HSE predicts that the (0 1 0) surface plane of Ag$_{2}$InSe$_{2}$S in Cc (18.7 Å film) has a theoretical E$_{g}$ of 0.00 eV.
r²SCAN predicts that a neutral S vacancy (site 2 of 6) in Cd4HgZnS6 in P3m1 (36-atom cell) has a mean radial shift ⟨Δr⟩ of the defect's first neighbours (negative if inward) of 0.063 Å and a maximum change in position of a host atom of 0.805 Å.